DFT results

We ran r²SCAN+rVV10 on monoclinic LiCl·2H₂O (P2₁/c, no. 14) and found that its shortest O–H distance is 0.97 angstrom, its shortest Li–O distance is 2.06 angstrom and its shortest H–Cl distance is 2.12 angstrom.